First-principles data

Task: estimate the HSE result for stillwellite-type SrBPO$_5$ (space group P3$_2$21).
Answer: density 3.728 g/cm³, mean distance to the nearest neighbour 1.609 Å, lattice constant a 6.875 Å, lattice constant c 6.836 Å and mean distance from Sr to its 10 nearest neighbours 2.723 Å
As measured, it has a density of 3.77 g/cm³ (trigonal, experimental density) and a = 6.849 Å (trigonal).